We ran HSE06 on r2SCAN geometries on an O atom (bonded to 1 In, 1 Ga and 1 Zn; 2.62 Å from the defect) at an O vacancy holding two H (charge 0; as two H on metals; the missing O was bonded to 2 In and 1 Zn; nearest metals In at 2.0 Å, Zn at 2.1 Å, In at 2.1 Å, Zn at 3.6 Å and Zn at 3.6 Å) in a-InGaZnO4 at a low density of 5.53 g/cm³ (remark: such values missed their lab check; a learned potential made the glass) and found that its ¹⁷O quadrupolar coupling constant C_Q is 4.19 MHz.